Computed values

Calculations on scheelite NbLuO$_{4}$ (-0.5% biaxial strain in the (001) plane) with PBEsol yield a mean atomic volume of 11.6 Å³/atom.
With r2SCAN, we obtain for AlZn3 (R-3m) a mean atomic volume of 14.9 Å³/atom.
Calculations on rhombohedral Zn$_{5}$SSe$_{2}$Te$_{2}$ (R3m, rhombohedral) with PET-OMAD-S+D3(BJ) (machine-learned potential) yield a mean atomic volume of 23.1 Å³/atom.
Calculations on tetragonal MgCd$_{4}$S$_{5}$ (I$\bar{4}$m2, tetragonal) with SevenNet-l3i5 (machine-learned potential) yield a mean atomic volume of 25.5 Å³/atom.
With PET-OMat-S (machine-learned potential), we obtain for monoclinic CrCoCu$_{2}$O$_{4}$ (C2/m, monoclinic) (-2.4% biaxial strain in the (001) plane) a mean atomic volume of 10.4 Å³/atom.
Calculations on rhombohedral Hg$_{6}$CdSe$_{5}$Te$_{2}$ (R3m, rhombohedral) with LDA yield a mean atomic volume of 29.7 Å³/atom.
Calculations on SnSiC (P-3m1) with r2SCAN yield a mean atomic volume of 17.9 Å³/atom.
Calculations on rhombohedral Ga$_{3}$InN$_{4}$ (R3m, rhombohedral) with PBEsol yield a mean atomic volume of 12.4 Å³/atom.
With PET-MAD-S 1.6 (machine-learned potential), we obtain for cubic InNaRb$_{2}$F$_{6}$ (Fm$\bar{3}$m, cubic) a mean atomic volume of 16.2 Å³/atom.
Calculations on orthorhombic AgCd$_{3}$ (Cmmm, orthorhombic) with HSE12s yield a mean atomic volume of 20.6 Å³/atom.
Calculations on monoclinic BiLa$_{6}$PSe$_{4}$ (C2/m, monoclinic) with PBEsol yield a mean atomic volume of 28.5 Å³/atom.
With vdW-DF2, we obtain for rhombohedral GaPdSrBa (R3m, rhombohedral) (at 6 GPa) a mean atomic volume of 27.5 Å³/atom.
Calculations on orthorhombic Mo$_{3}$Nb$_{2}$Ti (Cmmm, orthorhombic) with HSEsol yield a mean atomic volume of 15.9 Å³/atom.
Calculations on tetragonal NbSi$_{5}$Mo$_{2}$Ru$_{4}$ (I4/mmm, tetragonal) with HSE06 yield a mean atomic volume of 13.2 Å³/atom.
With r2SCAN, we obtain for Pb3S2Se (P-3m1) a mean atomic volume of 27.6 Å³/atom.
Calculations on monoclinic Al$_{2}$Cs$_{2}$SeS$_{3}$ (Pm, monoclinic) with rev-vdW-DF2 yield a mean atomic volume of 35.3 Å³/atom.